Task: estimate the PW6B95-D3(BJ)//ωB97X-D3(BJ) result for the gas-phase oxidative addition Ru(chd)(CO)2 + H2S → RuH(chd)(SH)(CO)2 (chd: 1,3-cyclohexadiene) (remark: the same calculation in ωB97M-V missed its lab check on activation energies).
Answer: ΔH‡(298 K) relative to separated reactants on the singlet surface -22.5 kJ/mol

Task: estimate the PBE0-D3(BJ)//ωB97X-D3(BJ) result for SiHCl(CH3)2 + Al(CH3)3 → SiH(CH3)3 + Al(CH3)2Cl (gas-phase ligand exchange) (remark: not checked against measurements).
Answer: ΔH‡(298 K) relative to separated reactants on the singlet surface 69.4 kJ/mol

Task: estimate the PW6B95-D3(BJ)//ωB97X-D3(BJ) result for the gas-phase proton-transfer reaction Si(CH3)4 + CH3SH → Si(CH3)3(SCH3) + CH4 (remark: the same calculation in ωB97M-V missed its lab check on activation energies).
Answer: ΔH‡(298 K) relative to separated reactants on the singlet surface 215.9 kJ/mol

Q: What does CCSD(T)//ωB97X-D3(BJ) give for MoH(O)2Br + SiH4 → MoH2(O)2 + SiH3Br (gas-phase ligand exchange) (remark: not checked against measurements; its basis overbinds saddles with such heavy atoms, so the barrier is probably too low)?
A: The ΔH‡(298 K) relative to separated reactants on the singlet surface is 82.9 kJ/mol.